Computed values

We ran HSE06 ΔSCF on r2SCAN+rVV10 geometries on an N atom (in C2H6N; bonded to 2 C, and to Si of the surface) of reacted Mo(NMe2)4 (split into C6H18MoN3 (on O) and C2H6N (on Si)) on dried amorphous SiO2, with strained, exposed Si and 1.4 free OH per nm² (coverage 0.69 per nm²) (remark: not checked against measurements; one small patch, and a learned potential made the glass; the surface is metastable, as it has a lower form; other products may be lower) and found that its core-level N 1s binding-energy shift (relative to N bonded to 2 C and Mo in gaseous Mo(NMe2)4) is 1.01 eV.

When a substitutional Tc impurity at the Si site (Tc_Si) in β-Si3N4 (charge -1, atom: N with 2 Si at 1.68 to 1.69 Å and 1 Tc at 1.88 Å, 1.9 Å from the defect) is calculated with r2SCAN ΔSCF (remark: such values missed their lab check), the N 1s XPS chemical shift vs. the equivalent site in the defect-free crystal is -1.06 eV, the N 1s core-level binding energy shift relative to the average over N sites in the perfect crystal is -1.37 eV, the N 1s BE shift due to initial-state effects, relative to the same lattice site in the pristine bulk is -0.61 eV and the final-state relaxation contribution to the N 1s BE shift from the perfect-lattice value at the same site is -0.45 eV.